DFT results

Compound & Space group & Case & Theory & Remark & Result \\
\hline
Ba2CaUO6 & C2/m, No. 12 & K_Ba center, in the growth that favours it most & r2SCAN with HSE06 band edges & further charges may be stable & formation energy (charge +1, Fermi level at VBM) 1.36 eV; formation energy (charge -1, Fermi level at VBM) 2.08 eV \\
Ag2SnGeS4 & Pmn2_1, No. 31 & Ag_Sn center, in the growth that favours it most & r2SCAN with HSE06 band edges & - & formation energy (charge 0, Fermi level at VBM) 1.08 eV; formation energy (charge -1, Fermi level at VBM) 1.16 eV; formation energy (charge -2, Fermi level at VBM) 3.31 eV; formation energy (charge -3, Fermi level at VBM) 4.91 eV \\
SrCa2BiN & P4/mmm & La on Ca's site, in the growth that favours it most & r2SCAN+rVV10 with HSE06 band edges & - & formation energy (charge +1, Fermi level at VBM) -0.58 eV; formation energy (charge 0, Fermi level at VBM) 0.24 eV \\
La2O2(O2) & C2/m, No. 12 & C_O center, site 4i at 0.43 0 0.57, in equilibrium with the phases into which the crystal would decompose & r2SCAN with HSE06 band edges & - & formation energy (charge +2, Fermi level at VBM) 4.53 eV; formation energy (charge +1, Fermi level at VBM) 6.16 eV; formation energy (charge 0, Fermi level at VBM) 8.63 eV; formation energy (charge -1, Fermi level at VBM) 12.20 eV; formation energy (charge -2, Fermi level at VBM) 16.40 eV \\